Calculated properties

Within ωB97M-V//r²SCAN+rVV10, AlMe2Cl adsorbed on fluorinated bixbyite Y2O3(111), with 3.1 bridging F per nm² (molecular adsorbate, areal density 0.52 nm⁻²) (remark: not checked against measurements) is found to have a ΔE_ads relative to ½ [Al(CH3)2Cl]2(g) of -2.38 eV.
the Cl adatom on Rh(100) (chlorine coverage of 1.7 nm⁻², most stable position) was studied in RPBE on rescaled rev-vdW-DF2 geometries (remark: the same calculation in rev-vdW-DF2 missed its lab check on pure metals), where its adsorption energy (Cl taken from gaseous HCl minus ½ H2, negative if exothermic) equals -0.97 eV.
Within HSE06-D3//r²SCAN+rVV10, AlMe3 adsorbed on amorphous SiO2 with 4.1 Si-CH3 per nm² (molecular adsorbate, areal density 0.69 nm⁻²) (remark: not checked against measurements; one small patch, and a learned potential made the glass; at best metastable, as a reacted form is lower in r2SCAN+rVV10) is found to have an energy of adsorption from one-half of an isolated hexamethyldialuminum molecule of -0.33 eV.
Within BEEF-vdW on rescaled rev-vdW-DF2 geometries, the H adatom on Cu(111) (hydrogen coverage of 2.0 nm⁻², most stable position) (remark: the same calculation in rev-vdW-DF2 missed its lab check on pure metals) is found to have a ΔE_H = E(H*) − E(*) − ½ E(H2, gas) of -0.01 eV.
Within rev-vdW-DF2//r²SCAN+rVV10, the reaction AlCH3(g) → AlCH3* (adsorption of a growth species) on H-covered 2×2 AlN(0001) with adsorbed N adatoms (surface supercell of 1.00 nm²) (remark: not checked against measurements; a bond of the slab itself opens) is found to have an adsorption energy (negative values indicate binding) of -2.23 eV.
Within r²SCAN+rVV10, AlMe2Cl adsorbed on Si0.5Ge0.5(100), with OH on each dimer's Si and H on its Ge, on alternate sides of the row (coverage 0.82 per nm², intact) (remark: not checked against measurements; one random arrangement of the alloy) is found to have a ΔE_ads relative to ½ [Al(CH3)2Cl]2(g) of -0.88 eV.
AlCl3 adsorbed on a free monolayer of WS2 (coverage 0.72 per nm², intact) was studied in r²SCAN+rVV10 (remark: not checked against measurements), where its adsorption energy per half Al2Cl6 molecule consumed, free Al2Cl6 as reference equals 0.00 eV.
atomic H on the Si-terminated C54-TiSi2(111) surface (axes a < b < c, 1.5 H atoms/nm², most stable site) was studied in rev-vdW-DF2 (remark: this method missed its lab check on pure metals; the clean surface is partly reconstructed), where its ΔE_H = E(H*) − E(*) − ½ E(H2, gas) equals -0.28 eV.
Within BEEF-vdW on rescaled rev-vdW-DF2 geometries, an adatom of nitrogen on the Al3Ta(110) surface terminated by aluminum atoms (nitrogen coverage of 1.4 nm⁻², most stable position) (remark: the same calculation in rev-vdW-DF2 missed its lab check on pure metals) is found to have a nitrogen adsorption energy ΔE_ads referenced to NH3(g) − 3/2 H2(g) (negative values are exothermic) of 0.08 eV.
Within rev-vdW-DF2 on r²SCAN+rVV10 geometries, one N2 molecule on free-standing graphene with a divacancy whose 4 rim atoms are replaced by O (remark: r2SCAN+rVV10 missed its lab check on the few such cases measured) is found to have a physisorption energy (negative if bound) of -0.140 eV.
bare m-HfO2(001) with adsorbed AlCl3 (molecular adsorbate, areal density 0.95 nm⁻²) was studied in HSE06-D3//r²SCAN+rVV10 (remark: not checked against measurements; the surface is metastable, as it has a lower form; at best metastable, as a reacted form is lower in r2SCAN+rVV10), where its adsorption energy per half Al2Cl6 molecule consumed, free Al2Cl6 as reference equals -3.13 eV.
The reaction As2(g) → As2* (adsorption of a growth species) on clean Ge(001)-2×1 (2.56 nm² cell) was studied in RPBE//r²SCAN+rVV10 (remark: not checked against measurements), where its adsorption energy (negative values indicate binding) equals -1.79 eV.
one HF molecule on free-standing monolayer h-BN with a ten-atom hole (two fused rings) whose 8 rim atoms each carry one H (the relaxed defect's two sides differ, and one is called the upper) was studied in rev-vdW-DF2 on r²SCAN+rVV10 geometries (remark: r2SCAN+rVV10 missed its lab check on the few such cases measured), where its adsorption energy (in its physisorption well on the upper side, negative if bound) equals -0.310 eV.
Within HSE06-D3(BJ) on r²SCAN+rVV10 geometries, one O2 molecule on free-standing pristine monolayer 1H-MoS2 (remark: r2SCAN+rVV10 missed its lab check on the few such cases measured; the gas may also react with the sheet) is found to have a physisorption energy (negative if bound) of -0.113 eV.
AlCl3 adsorbed on bare zinc-blende ZnS(110) (molecular adsorbate, areal density 0.82 nm⁻²) was studied in RPBE-D3//r²SCAN+rVV10 (remark: the same calculation in r2SCAN+rVV10 missed its lab check), where its adsorption energy per half Al2Cl6 molecule consumed, free Al2Cl6 as reference equals -1.17 eV.
The reaction As4(g) → As4* (adsorption of a growth species) on (001)-oriented GaP (2×2 surface, H-covered) (one H on each dimer, 1.18 nm² cell) was studied in rev-vdW-DF2//r²SCAN+rVV10 (remark: not checked against measurements), where its adsorption energy (negative if bound) equals -0.52 eV.
Within ωB97M-V//r²SCAN+rVV10, AlMe2Cl adsorbed on amorphous Ta2O5 with 4.7 OH per nm² (coverage 0.79 per nm², intact) (remark: not checked against measurements; one small patch, and a learned potential made the glass; the surface is metastable, as it has a lower form) is found to have a ΔE_ads relative to ½ [Al(CH3)2Cl]2(g) of -1.48 eV.
Within r²SCAN+rVV10, AlCl3 on clean tetragonal SrTiO3(001) with an outermost SrO layer (molecular adsorbate, areal density 0.83 nm⁻²) (remark: not checked against measurements; the real surface's reconstruction is left out) is found to have an adsorption energy per half Al2Cl6 molecule consumed, free Al2Cl6 as reference of -3.78 eV.
atomic H on the ferromagnetic Ni(111) surface (hydrogen coverage of 2.1 nm⁻², most stable position) was studied in BEEF-vdW on rescaled rev-vdW-DF2 geometries (remark: the same calculation in rev-vdW-DF2 missed its lab check on pure metals), where its ΔE_H = E(H*) − E(*) − ½ E(H2, gas) equals -0.33 eV.
Within rev-vdW-DF2, AlMe2Cl adsorbed on TiN(111), with a full layer of O in the places of the next N, and H on one O in three (molecular adsorbate, areal density 1.08 nm⁻²) (remark: not checked against measurements; an idealized termination) is found to have a ΔE_ads relative to ½ [Al(CH3)2Cl]2(g) of -1.10 eV.
Within r²SCAN+rVV10, the reaction GaH(g) → GaH* (adsorption of a growth species) on H-covered GaN(0001) (H on three top atoms in four, 1.05 nm² cell) (remark: not checked against measurements) is found to have an adsorption energy (negative values indicate binding) of -2.51 eV.
Within BEEF-vdW on rescaled rev-vdW-DF2 geometries, an adatom of carbon on the TaSi2(10-12) surface terminated by silicon atoms (carbon coverage of 1.0 nm⁻², most stable position) (remark: the same calculation in rev-vdW-DF2 missed its lab check on pure metals) is found to have a C adsorption energy relative to gas-phase CH4 − 2 H2 (negative = exothermic) of 1.96 eV.
an adatom of oxygen on the NbSi2(10-12) surface terminated by silicon atoms (oxygen coverage of 1.0 nm⁻², most stable position) was studied in RPBE on rescaled rev-vdW-DF2 geometries (remark: the same calculation in rev-vdW-DF2 missed its lab check on pure metals), where its reaction energy for H2O(g) → O(ads) + H2(g) (negative if exothermic) equals -1.08 eV.
one Ne atom on free-standing graphene with a six-atom hole (one ring) was studied in HSE06-D3(BJ) on r²SCAN+rVV10 geometries (remark: r2SCAN+rVV10 missed its lab check on the few such cases measured), where its physisorption energy (negative if bound) equals -0.042 eV.
trimethylaluminium on clean InP(110) (molecular adsorbate, areal density 0.68 nm⁻²) was studied in rev-vdW-DF2//r²SCAN+rVV10 (remark: the same calculation in r2SCAN+rVV10 missed its lab check), where its energy of adsorption from one-half of an isolated hexamethyldialuminum molecule equals -0.75 eV.
the H adatom on Ir(111) (hydrogen coverage of 1.7 nm⁻², most stable position) was studied in RPBE on rescaled rev-vdW-DF2 geometries (remark: the same calculation in rev-vdW-DF2 missed its lab check on pure metals), where its ΔE_H = E(H*) − E(*) − ½ E(H2, gas) equals -0.36 eV.
atomic O on the Si-terminated MnP-type RhSi(011) surface (axes b < a < c, 1.3 O atoms/nm², most stable site) was studied in RPBE on rescaled rev-vdW-DF2 geometries (remark: the same calculation in rev-vdW-DF2 missed its lab check on pure metals), where its reaction energy for H2O(g) → O(ads) + H2(g) (negative if exothermic) equals 0.42 eV.
AlMe3 adsorbed on Si(100)-(2×1), with one NH2 and one H on each dimer, and every NH2 on the same side of the row (coverage 0.85 per nm², intact) was studied in RPBE-D3//r²SCAN+rVV10 (remark: not checked against measurements), where its energy of adsorption from one-half of an isolated hexamethyldialuminum molecule equals -0.78 eV.
Within rev-vdW-DF2//r²SCAN+rVV10, trimethylaluminium on clean GaSb(110) (molecular adsorbate, areal density 0.63 nm⁻²) (remark: the same calculation in r2SCAN+rVV10 missed its lab check) is found to have an energy of adsorption from one-half of an isolated hexamethyldialuminum molecule of -0.33 eV.
one H2 molecule on free-standing pristine monolayer 1H-MoSe2 was studied in RPBE-D3(0) on r²SCAN+rVV10 geometries (remark: r2SCAN+rVV10 missed its lab check on the few such cases measured), where its physisorption energy (negative if bound) equals -0.060 eV.
one He atom on free-standing monolayer 1H-WSe2 with two Se vacancies, one in each face and as close as they can be was studied in r²SCAN+rVV10 (remark: r2SCAN+rVV10 missed its lab check on the few such cases measured), where its physisorption energy (negative if bound) equals -0.021 eV.
AlMe3 adsorbed on bare α-MoO3(010) (molecular adsorbate, areal density 0.77 nm⁻²) was studied in r²SCAN+rVV10 (remark: not checked against measurements; the gap nearly closes, so it's sensitive to the cell and method; at best metastable, as a reacted form is lower in r2SCAN+rVV10), where its energy of adsorption from one-half of an isolated hexamethyldialuminum molecule equals -0.30 eV.